First-principles data

Formula  Symmetry  Case  Theory  Remark  Average outward displacement of the defect's nearest neighbors [Å]  Maximum host-atom displacement [Å]
Zr6CoSn2  P-62m  neutral Co-on-Sn antisite, 27-atom cell  DFT (r2SCAN)  -  -0.201  0.330
Cr4ScW  F-43m, No. 216  neutral antisite Cr on the Sc sublattice, calculated in a cell of 24 atoms  DFT (r2SCAN)  -  -0.027  0.035
AgGaSc2  Fm-3m, No. 225  neutral antisite Ag on the Sc sublattice, calculated in a cell of 32 atoms  DFT (r2SCAN)  -  -0.012  0.065
IrV7  I4/mmm, No. 139  neutral antisite vanadium on the Ir sublattice, calculated in a cell of 32 atoms  DFT (r2SCAN)  -  -0.016  0.025
Ni4PdTi  F-43m, No. 216  neutral antisite Pd on the Ti sublattice, calculated in a cell of 24 atoms  DFT (r2SCAN)  -  0.016  0.030
Zr3RuFe2  P4/mmm  neutral Zr vacancy (8-fold site), 24-atom cell  DFT-PBEsol  -  0.076  0.262
Al3Co4Ti2  P-3m1, No. 164  neutral antisite Ti on the Co sublattice (8-fold site), calculated in a cell of 36 atoms  DFT (r2SCAN)  -  0.076  0.114
CoCu2O5Si  C2/m, No. 12  neutral antisite Si on the Co sublattice, calculated in a cell of 36 atoms  DFT (r2SCAN)  -  -0.309  0.433
AlGaSb2  P-4m2, No. 115  neutral Ga vacancy (site 2 of 2), calculated in a cell of 48 atoms  DFT (r2SCAN)  -  -0.263  0.276
Ir5Ta3  Cmmm, No. 65  neutral antisite Ir on the Ta sublattice (next to 10 Ir and 2 Ta), calculated in a cell of 32 atoms  DFT (r2SCAN)  -  -0.023  0.158
B6PAs3Sb2  P3m1  neutral P vacancy, 48-atom cell  DFT (r2SCAN)  doubtful: the cell, or its vacuum, may be too small for this result  0.719  0.902
Cd5Hg2S8Zn  P1, No. 1  neutral antisite Hg on the Cd sublattice (site 4 of 5), calculated in a cell of 32 atoms  hybrid DFT (HSE06)  -  0.013  0.014
Ag3Co3CuIr  P-4m2, No. 115  neutral Co vacancy (next to 4 Ag, 4 Co and 4 Cu), calculated in a cell of 32 atoms  DFT-PBEsol  -  -0.003  0.186
HgBr2 (mercury(II) bromide)  P-3m1, No. 164  neutral Br vacancy, calculated in a cell of 27 atoms  r2SCAN+D3(BJ)  -  0.149  0.149
CoFeNiPd  P4mm, No. 99  neutral antisite Co on the Pd sublattice, calculated in a cell of 32 atoms  DFT-PBEsol  -  -0.046  0.054
N2Ti4Zn  Cmcm, No. 63  neutral antisite Ti on the Zn sublattice, calculated in a cell of 42 atoms  DFT (r2SCAN)  -  -0.004  0.048
Pd5AuAl6  P2/m  neutral Au-on-Pd antisite (site 2 of 3), 24-atom cell  DFT (r2SCAN)  -  0.046  0.066
SrLaRu2Ge2  P4mm  neutral Ru vacancy, 24-atom cell  DFT (r2SCAN)  -  -0.078  0.146
FePd9Sn2  P4/mmm, No. 123  neutral antisite Pd on the Sn sublattice, calculated in a cell of 24 atoms  DFT (r2SCAN)  -  -0.004  0.042
As6B8PSb  Cm, No. 8  neutral B vacancy (site 4 of 8), calculated in a cell of 32 atoms  DFT (r2SCAN)  -  -0.078  0.137
BaTiAs2O8  C2/m  neutral Ti-on-As antisite, 36-atom cell  DFT (r2SCAN)  -  0.119  0.202
ScSe (scandium monoselenide)  P63/mmc, No. 194  neutral Se vacancy, calculated in a cell of 36 atoms  DFT-PBEsol  -  -0.023  0.031
AsGa5InN5  Cm, No. 8  neutral N vacancy (site 4 of 5), calculated in a cell of 36 atoms  DFT (r2SCAN)  -  -0.106  0.274
BiCuPd6  P4/mmm, No. 123  neutral antisite Cu on the Pd sublattice (next to 2 Bi, 2 Cu and 8 Pd), calculated in a cell of 32 atoms  DFT (r2SCAN)  -  -0.033  0.096